crystal & symmetry & system & method & remark & result \\
\hline
tetragonal CuHg2GaSe4 & I-42m & mobile holes (h⁺) & r2SCAN + SOC & The undoped crystal's own electrons and holes change the coefficient by 10 μV/K or more up to 10¹⁹ per cm³ at 300 K, up to 10²⁰ at 600 K and up to 10²⁰ at 900 K, and the second set's often at heavier doping and lower temperature too. Those values, of which some even have their sign reversed, hang on the gap, and on giving electrons and holes the same relaxation time. r2SCAN can close a real gap & maximum PF/τ at 300 K with a Seebeck coefficient of at least 100 μV/K in magnitude 10 ×10¹⁰ W/(m K² s) \\
KNaTeO3·3H2O & P31c & holes & r2SCAN + SOC & - & maximum power factor divided by relaxation time at 300 K 15 ×10¹⁰ W/(m K² s); maximum power factor divided by relaxation time at 600 K 20 ×10¹⁰ W/(m K² s); maximum power factor divided by relaxation time at 900 K 22 ×10¹⁰ W/(m K² s) \\